DFT results

| Compound | Space group | Case | Theory | Remark | Result |
|---|---|---|---|---|---|
| NiBaO3 | P63mc, No. 186 | - | GW (G0W0 from r2SCAN) | - | calculated largest E<sub>g</sub> near the Fermi energy 2.909 eV; calculated E<sub>LUMO</sub> − E<sub>HOMO</sub> 2.909 eV |
| MgCdSSe (11-20) | P3m1 | 6.3 Å thick film | mBEEF | - | EA 3.57 eV |
| Ru4Al3B2 | P4/mmm | - | optB88-vdW | - | N(E) within ~0.4 eV of E<sub>F</sub> 0.281 states/eV per atom |
| MoGeSi | Fmm2 | - | DFT-HSE06 | - | N(E) within ~0.4 eV of E<sub>F</sub> 0.076 states/eV per atom |
| Zr<sub>2</sub>TiNb<sub>2</sub>N<sub>5</sub> | I4mm | - | DFT-r2SCAN | - | volume per atom 11.1 Å3/atom |
| Al<sub>4</sub>P<sub>3</sub>As (11-20) | P3m1 | 9.7 Å thick film | MS-PBEl | - | EA 3.66 eV |
| WPtAu (100) | P4/nmm | 6.9 Å thick film | DFT-r2SCAN | - | surface energy σ 2.26 J/m^2 |
| TiVO<sub>4</sub> | P2<sub>1</sub>2<sub>1</sub>2<sub>1</sub> | - | DFT-PBEsol | - | calculated energy gap 0.00 eV |
| Pd<sub>2</sub>Te<sub>3</sub> (11-20) | R-3m | 8.1 Å thick film | r2SCAN+rVV10 | - | workfunction 4.76 eV |
| ZrSnPt<sub>3</sub>Se<sub>10</sub> | P3m1 | arsenic-for-selenium substitution (As<sub>Se</sub>) (site 7 of 10), substitution level 1/30 | rVV10 | - | ΔE<sub>sub</sub> 0.32 eV |
| Ba2IrO6 | Fm-3m | neutral Ba interstitial, 72-atom cell, from the pure elements | BEEF-vdW | doubtful: it includes the strain energy of another functional's geometry | E<sub>form</sub> -3.95 eV |
| BaPdAg<sub>2</sub> (10-10) | R-3m | 8.0 Å thick film | HSEsol | - | N(E) within ~0.2 eV of E<sub>F</sub> 0.294 states/eV per atom |
| Pt4CuAl7 | R3m | neutral Cu-on-Al antisite (site 1 of 7), 48-atom cell, from the pure elements | DFT-HSE06 | doubtful: it includes the strain energy of another functional's geometry | E<sub>form</sub> 1.55 eV |
| HfTa2VC3 | R3m | neutral Hf-on-V antisite, 28-atom cell, from the pure elements | DFT-PBEsol | - | E<sub>form</sub> -0.55 eV |
| CaYAu<sub>2</sub>Ga<sub>4</sub> | Amm2 | neutral gallium vacancy (V<sub>Ga</sub>) (site 1 of 2), 32-atom supercell, referenced to the pure elements | DFT-HSE06 | doubtful: it includes the strain energy of another functional's geometry | E<sub>form</sub> 1.45 eV |
| BaSr<sub>2</sub>Fe<sub>3</sub>O<sub>9</sub> | P-3m1 | - | PET-OMat-S (machine-learned potential) | - | Voigt–Reuss–Hill shear modulus 81.67 GPa; aggregate Young's modulus Y (VRH) 200.3 GPa; largest normal-mode wavenumber at the simulation cell's Brillouin-zone center 492.0 cm^-1; formation energy referenced to the Pm-3m phases of BaFeO<sub>3</sub> and SrFeO<sub>3</sub> 6.195 meV/atom; Poisson's ratio ν<sub>H</sub> in the Hill approximation 0.226; polycrystalline longitudinal sound velocity 6.406 km/s |